Computed values

crystal, symmetry, system, theory, result
CaSi2O5, P-1, -, evGW0, calculated band gap 8.68 eV
cubic magnesium sulfide (MgS), F-43m, carriers: both, "a model fitted to full electron-phonon transport (PBEsol, on bands fitted to HSE06's, with spin-orbit coupling)", "best power factor with holes, as a mean over directions, by a model fitted to full matrix elements 7.8 μW/(cm K²)"